{"compound": "the intermediate in the aqueous cleavage of the Sn-O bond of Sn(OH)F2-OSn(OH)3 (a cluster model of SnO2) by HF", "system": "3 further explicit waters, etchant at 1 mol/L, a path on which the metal first binds the new group; at this point: with the bond whole and a new group other than water on the metal", "method": "ωB97M-V/SMD//B3LYP-D4", "Wiberg bond index of the Sn–O bond to the leaving group": 0.42, "intrinsic atomic orbital (IAO) charge on the Sn center [e]": 2.09, "intrinsic atomic orbital (IAO) charge of the departing oxygen [e]": -0.85}
{"compound": "transition state 2 for aqueous-phase rupture of the Sn–O bond by F⁻ in a Sn(OH)3-OSn(OH)3 cluster representing SnO2", "system": "4 further explicit waters, etchant at 1 mol/L, a path on which the metal first binds the new group; at this point: Sn-O breaks", "method": "ωB97M-V/SMD//B3LYP-D4", "Wiberg bond index of the Sn–O bond to the leaving group": 0.04, "intrinsic atomic orbital (IAO) charge on the Sn center [e]": 2.00, "intrinsic atomic orbital (IAO) charge of the departing oxygen [e]": -0.91}
{"compound": "second transition state in the aqueous cleavage of the Sn-O bond of Sn(OH)3-OGa(OH)2(H2O) (a cluster model of an oxide of In, Ga, Zn or Sn, such as IGZO or ITO) by HCl", "system": "3 further explicit waters, etchant at 1 mol/L, its parts already together, a path on which the metal first binds the new group; at this point: Sn-O breaks", "method": "ωB97M-V/SMD//B3LYP-D4", "Wiberg bond index of the Sn–O bond to the leaving group": 0.06, "intrinsic atomic orbital (IAO) charge on the Sn center [e]": 1.85, "intrinsic atomic orbital (IAO) charge of the departing oxygen [e]": -0.89}
{"compound": "the intermediate in the aqueous cleavage of the Sn-O bond of Sn(CH3)2(OH)-OSn(OH)2CH3 (a cluster model of a tin-oxo resist) by HCl", "system": "3 further explicit waters, etchant at 1 mol/L, its parts already together, a path on which the metal first binds the new group; at this point: with the bond whole and a new group other than water on the metal", "method": "ωB97M-V/SMD//B3LYP-D4", "Wiberg bond index of the Sn–O bond to the leaving group": 0.32, "intrinsic atomic orbital (IAO) charge on the Sn center [e]": 1.64, "intrinsic atomic orbital (IAO) charge of the departing oxygen [e]": -0.88, "WBI(Sn–Cl, new bond)": 0.48}